Simulation summary

With r²SCAN, we obtain for Fe_Ga point defect close to the interface of amorphous Al$_2$O$_3$ on amorphous InGa$_3$Zn$_2$O$_8$ (0.4 Å from interface 1 in a-InGa$_3$Zn$_2$O$_8$, coordinated by 4 O) (remark: one site in one model; shallow levels aren't counted; includes a wider rearrangement of the stack) a stable defect charge at E$_F$ − E$_V$ = 0, with E$_V$ that of a-InGa$_3$Zn$_2$O$_8$ of 3 e and a q(E$_F$ = E$_{CBM}$), a-InGa$_3$Zn$_2$O$_8$ of 0.00 e.
With HSE, we obtain for substitutional mercury on the silicon site in 4H-silicon carbide (4H polytype, charge 0, spin 1, on the hexagonal site of Si, about Cs symmetry, nucleus: C with 4 Si at 1.88 to 1.90 Å, 5.49 Å from the atom with the most spin, mean of 2 alike) a smallest-magnitude principal value of the ¹³C hyperfine tensor of 1.51 MHz, a ¹³C hyperfine tensor eigenvalue with the second-largest absolute value of 1.69 MHz, a principal ¹³C hyperfine coupling constant of largest magnitude of 13.6 MHz and a core-polarization contribution to the ¹³C isotropic hyperfine coupling constant of -4.53 MHz.
With optB88-vdW//rev-vdW-DF2, we obtain for bond scission in CH$_3$OH* to give CH$_3$* and OH* on Rh(211) with a pre-existing CO adlayer of density 9.4 nm⁻² (1.07 nm² of surface per periodic cell) (remark: not checked against measurements; the layer rearranges into a higher form than its reference, and a lower one may exist) a ΔE of reaction with adsorbates at infinite separation of 0.41 eV.
With r²SCAN, we obtain for Zr on Y's site in cubic Y2O3 in Ia-3 (on the Y site with 6 O neighbours at a mean 2.28 Å, net spin 0 μB at charge +1 and 1 μB at charge 0, in a metastable form at charge +1) (remark: such values missed their lab check) a Franck–Condon relaxation energy in charge state +1 after a vertical transition from charge state 0 of 1.20 eV, a Huang–Rhys factor for lattice relaxation after the charge-state change 0 → +1, evaluated in charge state +1 of 29, an effective phonon energy ħΩ in charge state +1, along the +1/0 configuration coordinate of 36 meV and an effective phonon energy ħΩ in charge state 0, along the +1/0 configuration coordinate of 34 meV.
With r²SCAN, we obtain for an O atom (bonded to 1 In and 4 Zn; to 1 In and 3 Zn without the defect; 2.97 Å from the defect) at interstitial H (charge -1; as a hydroxyl; nearest metals Zn at 2.4 Å, In at 2.5 Å, Zn at 2.6 Å, In at 2.7 Å and Zn at 2.7 Å) in In-Zn-O in the amorphous phase (In:Zn at. ratio 1:2) (remark: such values missed their lab check; a learned potential made the glass; it may ionize in a larger cell; metals trap two of the electrons, and in HSE06 such forms are almost never as stable as charge +1) a ¹⁷O QCC (C_Q) of -2.85 MHz and a quadrupolar asymmetry of 0.86.
With r2SCAN on HSE06 geometries, we obtain for substitutional manganese on the germanium site in argutite (germanium dioxide) (charge -1, spin 2, about D2h symmetry, nucleus: O with 2 Ge at 1.85 to 1.87 Å and 1 Mn at 1.92 Å, 1.92 Å from the atom with the most spin, mean of 4 alike) (remark: in a test radical the isotropic part was over 25% off the all-electron value) a ¹⁷O isotropic hyperfine coupling constant of -2.30 MHz and an anisotropic part b of the ¹⁷O hyperfine interaction (A∥ = a$_{iso}$ + 2b) of -1.30 MHz.
With GGA-PBEsol, we obtain for the band of the O-H stretch of weakly hydrogen-bonded OH bonded to Si (the higher in wavenumber of 2 such; one mode per cell) at the reacting site before the step O-HfBr3* + H → O-HfBr2* + HBr (earlier: HfBr4 binds at O-H and loses Br as HBr) on low-cristobalite SiO$_2$(101) (single-silanol coverage: 4.9 nm⁻²) (cell covering 1.6 square nanometres) (remark: not checked against measurements) an IR intensity per cell with the field normal to the surface of 180 km/mol.
With r²SCAN, we obtain for substitutional cobalt on the aluminum site in rhombohedral lanthanum aluminate (spin state with total moment 0 μB for defect charge 0 and 1 μB for defect charge -1, metastable form of the defect at charge -1) (remark: a lower electronic state was found; such barriers missed their lab check, and real ones can be far lower) a Marcus electron-capture barrier, q = 0 of 0.03 eV, a classical barrier for hole capture at charge state -1 (configuration-coordinate diagram) of 0.68 eV and a Marcus barrier for hole capture in charge state -1 of 0.57 eV.
Calculations on gaseous PO2Br (name: bromodioxophosphorus) with G0W0@ωB97X-D3(BJ)//ωB97X-D3(BJ) yield an ionization energy of occupied level 1, counted from the highest, degenerate levels grouped of 12.0 eV, an ionization energy of occupied level 2, counted from the highest, degenerate levels grouped of 12.7 eV, an ionization energy of occupied level 3, counted from the highest, degenerate levels grouped of 13.1 eV, an ionization energy of occupied level 4, counted from the highest, degenerate levels grouped of 13.1 eV, an ionization energy of occupied level 5, counted from the highest, degenerate levels grouped of 13.5 eV and an ionization energy of occupied level 6, counted from the highest, degenerate levels grouped of 15.5 eV.
With HSE06 ΔSCF, we obtain for an added O atom (bonded to 1 O at 1.44 Å, 1 Si at 1.74 Å and 1 Hf at 2.18 Å; 0.3 Å into the amorphous HfO2 from the interface) at interstitial O (charge 0; 0.3 Å into the amorphous HfO2 from the interface) in a stack of a-HfO$_2$/a-SiO$_2$ stack (remark: atoms' shifts narrowly missed their lab check; one small model of the interface; a lower structure may be missing) a core-level shift (CLS) of O 1s from its mean binding energy inside the pristine (defect-free) amorphous HfO$_2$ of 3.38 eV.
With HSE, we obtain for interstitial O near the interface of Al2SiO5 on GaN(0001) (3.1 Å into the amorphous Al2SiO5 from interface 2, the N face, (000-1), of GaN against Al2SiO5, bonded to 1 Al + 1 O at charge +1, bonded to 1 Al + 1 Si at charge -2) (remark: one site in one model; this method missed its lab check) a (+1/0) charge transition level above the VBM of GaN of 0.29 eV, a thermodynamic transition level (+1/0), energy below the conduction band edge of GaN of 2.93 eV, a (+1/0) charge transition level above the VBM of amorphous Al$_2$SiO$_5$ of 1.19 eV and a trap level (+1/0) below E$_C$ of a-Al$_2$SiO$_5$ of 4.53 eV.
Calculations on Si on Al's site next to a vacancy of N in wurtzite AlN in P63mc (net spin 1 μB at charge -1 and 0 μB at charge -2, in a metastable form at charge -1) with HSE (remark: one charge is never the lowest (negative U)) yield a mass-weighted structural difference ΔQ = (Σ m$_i$ ΔR_i²)^½ between charge states -1 and -2 of 2.36 amu^½ Å and a maximum atomic displacement between charge states -1 and -2 of 0.34 Å.